Within r2SCAN, the Σ = 5 (210) symmetric tilt boundary about [001] in fcc copper decorated with substitutional silicon (30-site bicrystal (narrowest width 3.6 Å, GBs 12 Å apart) with one Si per 0.14 nm² of GB, stretched normal to the GB plane at 0 K with the lateral cell vectors frozen, strain defined with respect to the clean GB cell's length) is found to have a Cu–Cu separation of the most stretched neighbour pair at 0% strain of 2.77 angstrom and a maximum void radius (center to nearest nucleus) at 0% strain of 2.0 angstrom.